First-principles data

[HSE06 on r²SCAN geometries] amorphous InGaZnO4 with a low mass density of 5.53 g cm⁻³, In atom (bonded to 5 O; 3.64 Å from the defect) at interstitial H (charge +1; as a hydroxyl; nearest metals Ga at 2.3 Å, Zn at 2.6 Å, Zn at 2.9 Å, Zn at 3.6 Å and Zn at 3.6 Å) (remark: such values missed their lab check, which had only other elements; a learned potential made the glass; includes a lasting rearrangement of the glass): ¹¹⁵In nuclear quadrupole coupling constant (C_Q) = 184 MHz